1. theta-aluminum(III) oxide (space group C2/m), neutral oxygen vacancy (site 2 of 3), 30 atoms/cell: PBE0 calculated largest gap near EF 5.409 eV, calculated energy gap between occupied and unoccupied states 5.409 eV; vs lab value: undoped Al2O3 (θ, C2/m): band gap 7.4 eV
2. Zn₃SeTe₂ (space group P3m1), neutral antisite tellurium on the selenium sublattice, 24 atoms/cell: HSE06@PBE calculated largest gap near EF 1.649 eV, calculated energy gap between occupied and unoccupied states 1.649 eV